At the r2SCAN level, In4AuP2 (C2/m, No. 12) shows an avg. 1NN shell distance (In site) of 2.787 Å. According to r2SCAN, Cu2In3Ca2 (C2/m, No. 12) has an avg. 1NN shell distance (In site) of 3.103 Å. At the r2SCAN level, BiInRbH (P3m1, No. 156) (remark: doubtful) shows an avg. 1NN shell distance (In site) of 1.829 Å. At the r2SCAN level, Y2Ag2In3 (C2/m) shows an avg. 1NN shell distance (In site) of 2.882 Å.